First-principles data

crystal  space group  system  functional  remark  result
H4SnNBr3  #146  -  DFT-r2SCAN  without LO-TO splitting  maximum zone-center phonon frequency (no LO-TO splitting) 3416 1/cm
Li2Ga2S3Se  C2  -  DFT-PBEsol  -  electron effective mass 0.30 m₀
Cu6SnWSe4S4  #44  +0.8% biaxial strain in the (010) plane  PET-OMat-S (machine-learned potential)  -  atomic volume 21.7 A^3/atom
Cu3AuF8  C2/m  -  r2SCAN+D3(BJ)  not the ground state  ΔEf -1.55 eV atom⁻¹
TiNiPtAl  #216  at 8 GPa  EAM (force field)  without LO-TO splitting  maximum zone-center phonon frequency (no LO-TO splitting) 269 1/cm
SrCaSn2O6  #26  -  DFT-HSE06  -  calculated band gap 3.83 eV
MgScPt  #63  -  DFT-PBEsol  -  atomic volume 18.3 A^3/atom
TiCu  P21/m  on the lattice of TiPt  DFT-HSE06  -  calculated band gap 0.00 eV